Calculated properties

- orthorhombic B19 NiTi: HSE06 lowest optical-branch frequency at the BZ center (negative for an imaginary mode) 98.50 cm^-1
- V$_{2}$Ti$_{2}$GeSi (No. 99): MACE-MPA-0 (machine-learned potential) lowest optical-branch frequency at the BZ center (negative for an imaginary mode) 133.7 cm^-1
- rhombohedral MoS$_{2}$, uniaxially strained by -1.5% along [11$\bar{2}$0]: GFN1-xTB (tight binding) (remark: doubtful: it relaxed to a cell whose proportions differ from the given one's by over 8%) lowest optical-branch frequency at the BZ center (negative for an imaginary mode) 239.2 cm^-1
- WSrS$_{4}$ (No. 88): PBEsol lowest optical-branch frequency at the BZ center (negative for an imaginary mode) 20.57 cm^-1
- Ca4Bi6O13 (Amm2), at 10 GPa: HSE06 lowest optical-branch frequency at the BZ center (negative for an imaginary mode) 57.40 cm^-1
- B8 BaO, uniaxially strained by +1.2% along [1$\bar{1}$00]: PET-OMat-S (machine-learned potential) lowest optical-branch frequency at the BZ center (negative for an imaginary mode) 77.11 cm^-1
- GaPtSrBa (No. 160): PBEsol lowest optical-branch frequency at the BZ center (negative for an imaginary mode) 58.19 cm^-1, phonon-limited electrical resistivity ρ$_{c}$ at 300 K 75.10 μΩ-cm, electron mean free path at 300 K 3.679 nm
- Pt$_{2}$Nb (No. 139): MACE-MPA-0 (machine-learned potential) lowest optical-branch frequency at the BZ center (negative for an imaginary mode) 107.7 cm^-1